First-principles data

| Crystal | Symmetry | Case | Method | Remark | Formation energy from the elements [eV per atom] | expt. |
|---|---|---|---|---|---|---|
| CrSb3S8 | R-3m | sheet, 1 layer | rVV10 | - | -0.3 | - |
| stishovite (SiO₂) | P4₂/mnm | - | DFT-HSE06 | - | -2.8 | formation enthalpy -874.4 kJ/mol (stishovite, 298 K) |
| Rb2NiBr4Cl2 | I4/mmm | - | r2SCAN+rVV10 | - | -1.4 | - |
| Nb2FeNiSn2 | I-42d | - | DFT-PBEsol | - | -0.3 | - |
| Sc4Ti2Zn7 | R3m | - | DFT-PBEsol | - | -0.2 | - |
| PtAg₅ | P4/mmm | - | DFT-PBEsol | - | 0.0 | - |
| Pb₈Sn₂S₈TeSe | Amm2 | - | DFT-r2SCAN | - | -0.6 | - |
| HfTi₂SiO₈ | Cmm2 | - | DFT-HSE06 | - | -3.1 | - |
| MgCdZnSe₃ | P3m1 | - | DFT-PBEsol | - | -0.8 | - |
| TaSn3S2Se6 | P2/m | - | r2SCAN+D3(BJ)+SOC | - | -0.6 | - |
| NbVO5 | P21/m | - | DFT-PBEsol | - | -2.5 | - |
| Cs2KCr3Te6 | C2/m | - | r2SCAN+rVV10 | doubtful: it includes the strain energy of another functional's geometry | -0.8 | - |
| HfSnPtS6 | P312 | sheet, 1 layer | r2SCAN+rVV10+SOC | - | -0.9 | - |
| Rb₂KTa₂NbO₉ | P3m1 | - | MACE-MPA-0 (machine-learned potential) | - | -2.7 | - |
| BaCa₂Sn | Cmcm | - | rev-vdW-DF2 | doubtful: it includes the strain energy of another functional's geometry | -0.5 | - |
| RuIrCuAl | P4mm | - | DFT-HSE06 | doubtful: it includes the strain energy of another functional's geometry | -0.2 | - |
| PtInF₆ | C2/m | 2D sheet, 1 ML | r2SCAN+rVV10 | - | -1.9 | - |
| Sn3Cu2Ag | R-3c | - | AM05 | doubtful: it includes the strain energy of another functional's geometry | 0.0 | - |
| LaMoO4 | I41/amd | - | r2SCAN+rVV10 | - | -2.8 | - |
| Hf₃TiMn₃Ir | Pmmm | - | DFT-PBEsol | - | -0.4 | - |
| Cu2CdSiSe4 | Aem2 | - | DFT-PBEsol | - | -0.3 | - |
| NaAgZnSnS₄ | I4̄ | - | DFT-HSE06 | - | -0.7 | - |
| Mn₄GaC₂As | P6̄m2 | - | DFT-PBEsol | doubtful | -0.2 | - |
| ordered AlAs₀.₄Sb₀.₆ | Cm | - | DFT-PBEsol | - | -0.2 | - |
| NaLiBe2As2 | P-3m1 | - | DFT (LDA) | doubtful: it includes the strain energy of another functional's geometry | -0.4 | - |
| HfNbMn₂ | Fm3̄m | - | DFT-PBEsol | - | -0.2 | - |
| NaLaSe2 | R-3m | - | DFT (LDA) | - | -1.7 | - |
| Th₂Al₂C₃ | Pnnm | - | DFT-HSE06 | doubtful: it includes the strain energy of another functional's geometry | -0.5 | - |
| La₂PtGa | P2₁/m | - | MACE-MPA-0 (machine-learned potential) | - | -0.9 | - |
| Ba4NaAgLi2Te4F4 | I-42m | - | DFT (LDA) | doubtful: it includes the strain energy of another functional's geometry | -2.4 | - |
| Al₃GaPSb₃ | Pm | - | DFT-HSE06 | doubtful: it includes the strain energy of another functional's geometry | -0.3 | - |
| Cu₄C₄N₄Se₃S | Cm | - | DFT-r2SCAN | - | 0.2 | - |